We ran HSE06 on r2SCAN+rVV10 geometries on polar orthorhombic (Pca21) HfO2 with Al on 6.25% of the cation sites and Nb on 6.25% of the cation sites (clamped to the polar phase's (001) plane at 0% biaxial strain, in its own lowest orientation, one quasi-random Hf28Al2Nb2O64 cell) (remark: not checked against measurements) and found that its theoretical band gap (counting any defect levels) is 4.70 eV. When a Zn atom (bonded to 4 O; 2.85 Å from the defect) at interstitial H (charge +1; as a hydroxyl; nearest metals Zn at 2.3 Å, Zn at 2.4 Å, Zn at 2.8 Å, Zn at 2.8 Å and Zn at 2.8 Å) in amorphous indium zinc oxide with an atomic In:Zn ratio of 1:5 is calculated with DFT (r2SCAN) (remark: not checked against measurements; a learned potential made the glass; without the cell's charged background, about 0.2 eV higher per unit of positive charge; with the core hole its sign may differ), the Zn 1s XPS binding energy shift (initial-state approximation) referenced to the mean of all Zn sites in the defect-free film is -0.11 eV and the ΔE_B(Zn 1s, initial state) with respect to the same site in the defect-free cell is -0.02 eV. When Si at the Al position (Si_Al) in zinc-blende AlSb (charge state -1, Si relaxed off-center, resembling an interstitial–vacancy pair) is calculated with DFT-PBEsol (remark: from a small supercell, whose images affect the defect strongly), the interatomic distance from Si to each of its 3 nearest Sb among the neighbours of Si and of its original site is 2.65 Å, the Si–Sb bond-stretching force constant k (3 closest Sb among the neighbours of Si and of its original site) is 4.9 eV/Å², the interatomic distance from Si to each of its 2 nearest Al among the neighbours of Si and of its original site is 3.09 Å, the Si–Al bond-stretching force constant k (2 closest Al among the neighbours of Si and of its original site) is 0.5 eV/Å², the silicon–aluminum separation (3rd closest Al atom neighbouring Si or its initial position) is 3.11 Å and the k_stretch(Si–Al) for the 3rd closest Al to Si among those adjacent to it or to its initial site is 0.5 eV/Å². When Ge on Si's site next to interstitial F in diamond cubic Si (Fd-3m) (net spin 1 μB at charge 0 and 0 μB at charge -1, in a metastable form at charge -1) is calculated with hybrid DFT (HSE06) (remark: one charge is never the lowest (negative U); it has rearranged away from the named sites; the pair isn't bound at some charges; one charge would lose its carrier to a band; such values missed their lab check), the photoluminescence linewidth at 0 K for recombination of a valence-band hole with the defect in charge state -1 is 0.13 eV. When a N–Hf defect pair (N_i–Hf_Al) in wurtzite AlN (No. 186) (charge 0, Cs symmetry, local vibrational mode: the only one) is calculated with HSE06 at r2SCAN's lattice, the ν_harm is 1155 cm^-1. When the elementary step H2O* → OH* + H* on C2H5-covered Ru(10-15) with 5.9 preadsorbed C2H5 per nm² (periodic surface cell of 1.35 square nanometres) is calculated with harmonic transition-state theory on optB88-vdW//rev-vdW-DF2 (remark: the same calculation in rev-vdW-DF2 missed its lab check on clean surfaces' barriers; the layer has a lower arrangement that the search missed; the search may have missed a lower arrangement of the layer; any barrier to entering the layer is left out), the log10(reaction probability per collision from the gas) at 300 °C, site blocking by the layer ignored is -4.8. We ran LAK on r2SCAN geometries on an O atom (bonded to 1 In and 2 Ga at 1.81 to 2.27 Å) in amorphous indium gallium oxide with an atomic In:Ga ratio of 1:1 (quenched sample no. 7, free of defects) (remark: such values missed their lab check; a learned potential made the glass) and found that its ¹⁷O quadrupole coupling C_Q (eQV_zz/h) is 3.55 MHz. We ran r2SCAN+rVV10 on a surface Si atom (bonded to 2 Si and 3 Ti, and to C of the adsorbate; level with the adsorbate-free surface's top heavy atom) beside intact adsorbed COS on bare C54-TiSi2(001) (coverage 0.64 per nm²) (remark: the thin slab distorts; the surface is metastable, as it has a lower form; partly dissociated, with a bond stretched by over 18%) and found that its shortest Si–Si bond is 2.52 Å, its maximum Si–Si bond length is 2.55 Å, its shortest Si–Ti bond length is 2.56 Å, its longest Si–Ti bond length is 2.90 Å and its surface–adsorbate Si–C bond length is 1.87 Å. We ran HSE06+D3(BJ)//r2SCAN+rVV10 on a 2-atom Al cluster on β-Si3N4(10-10) with 4.5 NH2 and 4.5 NH per nm² (lowest form found, unreacted with the surface) (remark: the same calculation in r2SCAN+rVV10 missed its lab check) and found that its E_bind per atom, free-atom reference (positive = stable) is 1.87 eV. When Ga on Hf's site near the interface of amorphous HfO2 on amorphous In3GaZn2O8 (5.8 Å into the amorphous HfO2 from interface 1, at a site bonded to 6 O) is calculated with hybrid DFT (HSE06) (remark: one site in one model; shallow levels aren't counted), the equilibrium trap charge state with E_F at E_v of a-In3GaZn2O8 is 1 e and the defect charge state with the Fermi level at the conduction band edge of amorphous In3GaZn2O8 is -1 e. When a C atom (in C5H7O2; bonded to H and 2 C) of reacted acetylacetone (enol) (split into C5H7O2 (on Al) and H (on O)) on pristine (1-102) facet of α-phase Al2O3 (0.82 nm⁻² coverage) is calculated with HSE06 ΔSCF on r2SCAN+rVV10 geometries (remark: other products may be lower), the C 1s BE (vs. E_vac of the adsorbate-free surface, one-point calibration to experiment) is 289.59 eV. We ran r2SCAN+rVV10 on a surface Si atom (bonded to O and 2 C, and to O of the adsorbate; 1.4 Å below the adsorbate-free surface's top heavy atom) beside reacted SOCl2 (turned into CH3Cl2OS (with CH3 from the slab, on Si)) on α-cristobalite SiO2(101) slab terminated by 2.4 Me3SiO and 2.4 OH groups per nm² of surface (0.61 nm⁻² coverage) (remark: one of several forms of this termination; other products may be lower) and found that its Si–O bond length is 1.65 Å, its Si–C bond length is 1.85 Å and its surface–adsorbate Si–O bond length is 1.67 Å. We ran PBE0-D3(BJ)/SMD//B3LYP-D4 on the aqueous oxidation of the Si-H bond of Si(SiH3)3-H (a cluster model of silicon) by H2O2 (3 further explicit waters, etchant at 1 mol/L, one-step oxidation) (remark: this method missed its lab check) and found that its Gibbs free energy barrier at 25 °C (largest rise from the reactants or any preceding minimum) is 134.0 kJ/mol and its log10(k_Eyring/s⁻¹) per bond at 25 °C with 1 mol/L etchant is -10.7. When an O atom (bonded to 3 In and 1 Zn; 3.87 Å from the defect) at interstitial H (charge -1; as H on metal; nearest metals In at 1.8 Å, In at 3.1 Å, In at 3.4 Å, In at 3.5 Å and In at 3.5 Å) in non-crystalline In–Ga–Zn oxide with [In]:[Ga]:[Zn] = 4:1:1 is calculated with LAK on r2SCAN geometries (remark: such values missed their lab check; a learned potential made the glass; usually not the lowest form at this charge; the sign means little, as η is near 1), the ¹⁷O quadrupole coupling C_Q (eQV_zz/h) is -1.67 MHz. When Tc at the Zr position (Tc_Zr) in baddeleyite (ZrO2) (charge 0, spin 3/2, about C1 symmetry, nucleus: Zr with 7 O at 2.05 to 2.26 Å, 3.19 Å from the atom with the most spin) is calculated with hybrid DFT (HSE06) (remark: hardly checked against measurements for such a metal; the isotropic part is numerically unsure by about 3 MHz; the isotropic part lacks core polarization), the a_iso(⁹¹Zr) is -6.58 MHz. When Co at the Ga position (Co_Ga) in beta-Ga2O3 (on Ga bonded to 6 O at 2.00 Å on average, magnetization 2 μB per cell at charge 0 and 3 μB per cell at charge -1, not the lowest-energy form at charge 0) is calculated with DFT (r2SCAN) (remark: a lower electronic state was found; the host also self-traps holes; such energies were too low in their lab check), the E_em for hole capture at q = -1 (vertical, if radiative) is 0.85 eV and the E_abs for hole photoemission to the valence band from q = 0 (vertical) is 2.85 eV.